Computed values

crystal  space group  method  result
CmHCl2  R3m  r2SCAN+rVV10 shifted to the HSE06 gap  refractive index at 589 nm (across c) 2.05; refractive index at 589 nm (along c) 1.91
PbHgTc2O8  R-3m  r2SCAN  electrons per atom (filled shells, Tc 4d) 4.2; band centre from the valence band top (filled shells, Tc 4d) -6.33 eV; electrons per atom (filled shells, O 2p) 4.6; band centre from the valence band top (filled shells, O 2p) -4.03 eV
Ag5CsTe3  P42/mnm  HSE06  calculated band gap 0.5 eV
AuGa4S7  Pmn21  r2SCAN+rVV10  distance to the next valence band of its spin 0.00 eV
ScCa3Se4  P4/mmm  r2SCAN  absorption of a small sphere in water (400 to 700 nm) 1.4 μm²/μm³; absorption of a small sphere in water (700 to 1350 nm) 14 μm²/μm³
Pb3Ca5  P63/mcm  r2SCAN  absorption of a small sphere in water (400 to 700 nm) 19 μm²/μm³; absorption of a small sphere in water (700 to 1350 nm) 5.8 μm²/μm³
SnSc2C  R-3m  r2SCAN  formation energy -0.8 eV/atom
AlNb2Zr  P4/mmm  r2SCAN  interband ε2 (3 eV) 21; interband ε2 (5 eV) 6.5
Ir5W4Ta  P4/mmm  r2SCAN  plasma frequency 7.00 eV; rms Fermi velocity 7.71 ×10⁵ m/s; resistivity times mean free path 8.09 ×10⁻¹⁶ Ω m²; lowest plasma frequency 5.64 eV; highest plasma frequency 7.58 eV; resistivity times mean free path along best axis 6.76 ×10⁻¹⁶ Ω m²
SrMg2In4Al  R-3m  r2SCAN  unscreened plasma energy of free electrons 5.64 eV; least unscreened plasma energy over polarisations 2.98 eV; lowest plasmon 11.18 eV; plasmonic quality −ε1/ε2 at 633 nm 0.77; sunlight absorbed by an opaque piece 22 %; daylight through a 10 nm film 16 %
Ru4NbHf3  Pmmm  r2SCAN  elastic constant (C11) 366 GPa; elastic constant (C12) 144 GPa; elastic constant (C13) 145 GPa; elastic constant (C22) 338 GPa; elastic constant (C23) 171 GPa; elastic constant (C33) 341 GPa
BiMgSr2P  Cmc21  r2SCAN+rVV10  shear modulus 25.7 GPa; Young's modulus 63.4 GPa; Poisson ratio 0.23; density 4.83 g/cm³; hydrostatic bulk modulus 38.9 GPa; universal anisotropy index 0.13